First-principles data

Task: estimate the a collision-limit estimate on ωB97M(2)//PBE0-D3(BJ) result for the gas-phase reaction ZnMeCl → ZnCl + Me (remark: not checked against measurements).
Answer: upper-limit estimate of log10(k_∞ / s⁻¹) at T = 200 °C -17.4, upper-limit estimate of log10(k_∞ / s⁻¹) at T = 300 °C -11.2 and upper-limit estimate of log10(k_∞ / s⁻¹) at T = 400 °C -6.9